crystal & system & functional & remark & E$_{opt}$(+2→+1) above the valence-band top of monoclinic HfO$_2$ [eV] & energy gained by relaxing the defect in charge state +1 from the geometry of charge state +2 [eV] & ΔQ between the relaxed geometries of charge states +2 and +1 [amu^½ Å] \\
\hline
H_i near the m-HfO$_2$(001)/a-SiO$_2$ interface & 0.6 Å into the monoclinic HfO2 from interface 2, bonded to 1 O at charge +2, bonded to 1 Hf + 1 Si at charge -1 & HSE06 & one site in one model; one charge is only metastable; its depth differs with its charge; this method missed its lab check; includes rebonding & 3.17 & 3.50 & 11.4 \\